DFT results

Formula & System & Method & Remark & Result \\
\hline
thermal ALD of CoSi2 on Si-terminated CoSi2(111) from Co(tmeda)Cl2, then Si2H6 & doses: 10 Pa for 2 s then 100 Pa for 10 s, with 5 s purges, tmeda: tetramethylethylenediamine & a mean-field microkinetic model on optB88-vdW//rev-vdW-DF2 (worse than guessing on published processes) & this model missed its lab check; growth from the precursor alone may be false; the precursor already loosens a ligand as it lands; the model has no sink for the precursor's carbon, so any that stays limits growth; some by-products' volatility is assumed; saturation is unsure, as dense layers rebuild the surface; self-limited growth & net areal density of Co atoms added per cycle at 100 °C 0.75 atoms/nm²; net areal density of Si atoms added per cycle at 100 °C 1.5 atoms/nm² \\
thermal ALD, film: CoSi, starting surface: CoSi(100), mixed Co/Si termination, pulse sequence: CoH(PF3)4, SiH4, H2 & doses: 10 Pa for 2 s then 100 Pa for 10 s then 100 Pa for 10 s, with 5 s purges & a mean-field microkinetic model on optB88-vdW//rev-vdW-DF2 (worse than guessing on published processes) & this model missed its lab check; growth from the precursor alone may be false; some by-products' volatility is assumed; no growth of CoSi, with solid SiP favoured; that may be false, as this functional puts deposition too far uphill & net areal density of Co atoms added per cycle at 200 °C 0.012 atoms/nm²; net areal density of Si atoms added per cycle at 200 °C 0.024 atoms/nm²; net areal density of Co atoms added per cycle at 300 °C 0.083 atoms/nm²; net areal density of Si atoms added per cycle at 300 °C 0.17 atoms/nm² \\